Simulation summary

When Mo₂CuAl₅ in P4/mmm, tetragonal is calculated with DFT (r2SCAN), the mean imaginary dielectric constant ε₂ due to interband transitions at wavelengths of 800 to 2500 nm is 9.6.
We ran hybrid DFT (HSE06) on Ba2CrH7 in C2/c and found that its calculated band gap is 4.2 eV.
When La₂Ru₂In₃ in P1̄, triclinic is calculated with DFT (r2SCAN) (remark: metallic, and in good metals electrons carry most of the heat), the Pugh's ratio B/G is 2.31, the compressional wave velocity is 3.87 km s⁻¹, the v_t is 2.03 km s⁻¹, the mean sound velocity v_m is 2.27 km s⁻¹, the Θ_D is 236 K and the κ_L,min is 0.54 W/m-K.
We ran r²SCAN+rVV10 on IrSF in R3m, rhombohedral and found that its enthalpy of formation is -1.0 eV/atom.
We ran r²SCAN+rVV10 on Cu₂ScTe₃ in P2₁/m, monoclinic and found that its density of states at the Fermi level is 0.34 per eV per atom.
We ran DFT (r2SCAN) on Au₉Zn₄ in I4/m, tetragonal and found that its enthalpy of formation is -0.2 eV/atom.
When AcZn₂VN₄ in I4̄2m, tetragonal is calculated with DFT (r2SCAN), the energy separation between the two highest valence bands is 0.67 eV.
When CoRu₃Al₄ in I4/mmm, tetragonal is calculated with DFT (r2SCAN) (remark: metallic, and in good metals electrons carry most of the heat), the Pugh's ratio B/G is 1.62, the compressional wave velocity is 6.85 km s⁻¹, the v_t is 3.99 km s⁻¹, the mean sound velocity v_m is 4.43 km s⁻¹, the Θ_D is 562 K and the κ_L,min is 1.5 W/m-K.
We ran DFT (r2SCAN) on HfTi₃CN₃ in Pm3̄m, cubic and found that its electric field gradient V_zz at N is -1.41 ×10²¹ V/m², its nitrogen electric field gradient (EFG) asymmetry parameter is 0.00, its N NQCC (absolute value) is 0.695 MHz and its highest pure quadrupole resonance frequency of nitrogen is 0.521 MHz.
We ran DFT (r2SCAN) on Cu₂HfTeSeS in C2/m, monoclinic and found that its electron effective mass along [010] is 0.27 m0, its electron effective mass at 28° from [101] is 1.2 m0 and its electron effective mass at 23° from [101̄] is 1.9 m0.
We ran hybrid DFT (HSE06) on LiGe₂MoO₆ in C2/c, monoclinic and found that its calculated min. direct gap is 2.83 eV.
When NaCrSe₂ in R3̄m, rhombohedral is calculated with DFT (r2SCAN), the Cr NQCC (absolute value) is 3.11 MHz, the highest pure quadrupole resonance frequency of chromium is 1.56 MHz, the electric field gradient V_zz at Se is -2.78 ×10²¹ V/m² and the selenium electric field gradient (EFG) asymmetry parameter is 0.00.
We ran DFT (r2SCAN) on Zn₃BeS₄ in P4̄3m, cubic and found that its modulus of rigidity is 41.8 GPa, its Young's modulus is 107 GPa, its Poisson's coefficient ν is 0.28, its mass per unit volume is 3.80 g/cm^3, its bulk modulus is 82.8 GPa and its A^U is 0.68.
We ran hybrid DFT (HSE06) on C₁₃H₉F₂NO in P1̄, triclinic and found that its calculated min. direct gap is 4.17 eV and its calculated E_g^SOC is 4.09 eV.
When AgCuP₂O₆ in C2/c, monoclinic is calculated with DFT (r2SCAN), the band gap pressure coefficient is -190 meV/GPa, the calculated ∂E_g/∂(ln V) is 4.52 eV, the calculated volume deformation potential of the minimum direct band gap is 4.97 eV and the bulk modulus is 23.8 GPa.
When La₂MnAlO₆ in P4/mmm, tetragonal is calculated with r²SCAN+U, the number of electrons in occupied 3p states per Al atom is 0.6, the Al 3p-band center vs. E_F (occupied states) is -6.26 eV, the number of electrons in occupied 2p states per O atom is 5.0 and the O 2p-band center vs. E_F (occupied states) is -4.67 eV.